Computed values

When a neutral Mn vacancy defect (v_Mn) in Heusler MnNi2Si (32-atom cell, from the pure elements) is calculated with PET-OMat-S (machine-learned potential), the formation energy is 0.7 eV.

We ran DFT-PBE on an Al-for-Ge substitution (Al_Ge) in cubic pyrochlore Y2Ge2O7 (1 in 8) and found that its substitution energy is -1.4 eV.

We ran PET-OMat-S (machine-learned potential) on the Ni1 Si2(111) surface (Fm-3m, no. 225) (12.4 Å film) and found that its surface energy is 1.1 J/m².

We ran PET-OMat-S+D3(BJ) (machine-learned potential) on a neutral Se vacancy defect (v_Se) (site 4 of 4) in Mo3 Se8 W1 (P-6m2, no. 187) (48-atom cell, from the pure elements) and found that its formation energy is 3.3 eV.